Calculated properties

DFT (PBEsol) run on ordered Hf0.5Zr0.5GeO4 (space group I-4m2, tetragonal), -3% equibiaxial strain in (001) finished: ε_zz (z normal to the (001) plane) = 2.161 %
DFT (PBE) run on intermetallic MnCuCd2 (space group P4/mmm, tetragonal), +2.4% equibiaxial strain in (001) finished: ε_zz (z normal to the (001) plane) = -4.262 %